{"compound": "zinc-blende Ge₀.₅Si₀.₅", "system": "gold substitutional on germanium, ordered structure, +1 charge state", "method": "DFT-HSE06", "remark": "rough, as its electronic state depends on the k-points; rough, as an atom is too loosely held to be harmonic; the force constants are rough", "stretching force constant between Au and Si (the 4 nearest Si) [eV/Å²]": 5.2}